First-principles data

CsCl-type NiMn
functional: rev-vdW-DF2
density of states within about 0.4 eV of the Fermi level: 0.832 states/eV per atom
spin polarisation near the Fermi level: -40.17 %
largest spin moment on one atom: 3.390 μB

CaAg8Zn4 [C2/m], neutral Zn vacancy, 26-atom cell, from the pure elements
functional: PET-OMAD-S (machine-learned potential)
formation energy: 1.06 eV

WRh3 (10-10) [P6_3/mmc], 4.7 Å thick layer
functional: HSE06
remark: doubtful: it includes the strain energy of another functional's geometry
surface energy: 2.66 J/m²

Mg4NbRh5 [P4/mmm], Zr(Nb), sublattice concentration 1/4
functional: HSE06
substitution energy: -1.07 eV

Ti3Ru2 [P4/mmm]
functional: SevenNet-l3i5 (machine-learned potential)
volume: 15.2 Å³ per atom

V8Ru (101) [I4/mmm], 11.2 Å thick layer
functional: WC
remark: doubtful: it includes the strain energy of another functional's geometry
surface energy: 3.03 J/m²

SrZnBiSb [C2/m], neutral Sb(Bi), 32-atom supercell, referenced to the pure elements
functional: PBEsol
formation energy: -0.11 eV

Sr2MgAu3Al4 [C222], Si(Al) (site 1 of 3), sublattice concentration 1/12
functional: r²SCAN
density of states within about 0.4 eV of the Fermi level: 0.441 states/eV per atom

Ba6Sr2Pd [Fm-3m]
functional: r²SCAN
volume: 58.8 Å³ per atom

Zr3PtN [Cmcm], (110) surface, 12.8 Å film
functional: optPBE-vdW
density of states within about 0.2 eV of the Fermi level: 0.712 states/eV per atom

hexagonal LiO, Ge(O), sublattice concentration 1/16
functional: PBEsol
net spin moment of the cell: 0.009 μB
largest spin moment on one atom: 0.007 μB

BaPd2Al5 (010) [Immm], 11.0 Å thick layer
functional: r2SCAN+SOC
remark: doubtful: it includes the strain energy of another functional's geometry
surface energy: 1.17 J/m²

SnC2O4 [C2/c], P(C), sublattice concentration 1/12
functional: r2SCAN+rVV10
remark: doubtful
substitution energy: -0.09 eV

In3N2P [P3m1], neutral V(N) (site 2 of 4), 36-atom supercell, referenced to the pure elements
functional: r2SCAN+SOC
remark: doubtful: it includes the strain energy of another functional's geometry
formation energy: 1.16 eV

ZnGeO3 [Pnma], Ag(Zn), sublattice concentration 1/8
functional: GW (G0W0@r2SCAN)
remark: doubtful
computed widest gap near the Fermi level: 2.139 eV

Mg4IrCu2 [R-3m], (0001) surface, 14.1 Å film
functional: r2SCAN+SOC
work function: 3.38 eV